Computed values

HSEsol run on rhombohedral Al2InYO6 (space group #155) (remark: doubtful: it includes the strain energy of another functional's geometry) finished: mixing enthalpy with respect to R-3c YAlO3 and R-3c InAlO3 = 15.45 meV per atom